{"compound": "LaCu₄AsP₂", "space_group": "P4/nmm, #129", "method": "HSE06 hybrid DFT", "density of states within about 0.4 eV of the Fermi energy [states/eV per atom]": 0.127}